First-principles data

When CoIr2In3 [#164] is calculated with HSEsol, the near-Fermi-level density of states (DOS, window half-width ≈ 0.2 eV) is 0.298 states/eV per atom, the spin polarization near the Fermi level is 29.32 % and the maximum local spin moment is 1.784 μB. We ran DFT-PBEsol on FeMnSe3 [#11] and found that its near-Fermi-level density of states (DOS, window half-width ≈ 0.2 eV) is 0.815 states/eV per atom, its spin polarization near the Fermi level is -47.66 % and its maximum local spin moment is 2.498 μB. We ran DFT-r2SCAN on Hg2CdTe3 [#139] (using the Hg2ZnTe3 cell parameters) and found that its near-Fermi-level density of states (DOS, window half-width ≈ 0.2 eV) is 0.459 states/eV per atom. We ran DFT-PBEsol on InB2P2Sb [#156] (using the GaB2P2Sb cell parameters) and found that its near-Fermi-level density of states (DOS, window half-width ≈ 0.2 eV) is 0.178 states/eV per atom. We ran DFT (LDA) on V5Si [#65] and found that its near-Fermi-level density of states (DOS, window half-width ≈ 0.2 eV) is 0.999 states/eV per atom. When ordered Hf0.5Ti0.5Au [#12] (uniaxial strain ∥ [100]: +3.6%) is calculated with DFT-PBEsol, the near-Fermi-level density of states (DOS, window half-width ≈ 0.2 eV) is 0.773 states/eV per atom, the spin polarization near the Fermi level is 23.99 %, the maximum local spin moment is 0.930 μB, the strain energy per atom is 4.032 meV/atom and the uniaxial stress (tension positive) is 1.822 GPa. When bismuth monotelluride [#225] (ε_biax = -1.5% in the (001) plane) is calculated with PBEsol+SOC, the near-Fermi-level density of states (DOS, window half-width ≈ 0.2 eV) is 0.559 states/eV per atom and the Fermi velocity averaged over the Fermi surface is 10.72 10⁵ m/s. When Pt3Ge [#140] (at 6 GPa) is calculated with DFT-PBEsol (remark: doubtful: the average over energy may be far from the value at the Fermi level itself, and can even change the other way), the near-Fermi-level density of states (DOS, window half-width ≈ 0.2 eV) is 0.241 states/eV per atom. We ran HSE03 on ScTaFeGe2 [#12] and found that its near-Fermi-level density of states (DOS, window half-width ≈ 0.2 eV) is 0.210 states/eV per atom. We ran r2SCAN+rVV10 on Ta2CoCu [#139] and found that its near-Fermi-level density of states (DOS, window half-width ≈ 0.2 eV) is 0.807 states/eV per atom. When CaSc2Ni [#123] is calculated with AM05, the near-Fermi-level density of states (DOS, window half-width ≈ 0.2 eV) is 1.167 states/eV per atom and the Fermi velocity averaged over the Fermi surface is 2.805 10⁵ m/s. We ran DFT-r2SCAN on Ni5GaP [#123] and found that its near-Fermi-level density of states (DOS, window half-width ≈ 0.2 eV) is 0.168 states/eV per atom.